Calculated properties

When Ag2CdSiSe4 (space group #121) (uniaxial strain ∥ [001]: -1%) is calculated with HSE06 (remark: without LO-TO splitting), the maximum zone-center phonon frequency (no LO-TO splitting) is 416 cm⁻¹.

We ran GGA-PBEsol on LaNi4Zn (space group #65) and found that its computed VBM–CBM gap is 0.00 eV.

When In3Al2P4Sb (space group Imm2) (-0.8% uniaxial strain along [100]) is calculated with SevenNet-0 (machine-learned potential), the E(ε) − E(0) is 0.364 meV/atom and the σ_uniaxial (tensile > 0) is -0.565 GPa.

When TlAlPAs (space group #115) is calculated with r²SCAN+D3(BJ), the computed VBM–CBM gap is 0.64 eV.

We ran r²SCAN on HfNb2Au9 (space group #164) and found that its mass per unit volume is 16.39 g cm⁻³, its cell parameter a is 5.904 Å and its mean bond length between the Hf site and its 12 nearest neighbours is 2.950 Å.

When NiAg3 (space group P4/mmm) is calculated with GGA-PBEsol, the (ρλ)_avg over directions is 9.394 10⁻¹⁶ Ω m², the product of resistivity and electron mean free path in the ab plane is 8.964 10⁻¹⁶ Ω m², the c-axis resistivity scaling figure of merit (ρ_0λ) is 10.39 10⁻¹⁶ Ω m², the Poisson's ratio ν_H in the Hill approximation is 0.367, the longitudinal acoustic velocity (polycrystalline average) is 4.253 km/s and the S-wave velocity of the polycrystalline material is 1.950 km/s.

We ran r²SCAN on B5P3AsSb (space group #160) (+1.8% shear, axes [1-100] and [0001]) and found that its E(ε) − E(0) is 1.679 meV/atom and its σ_shear is 2.235 GPa.

When NbRu2Cu (space group #123) is calculated with HSE06, the Debye temperature derived from elastic moduli is 444.7 K.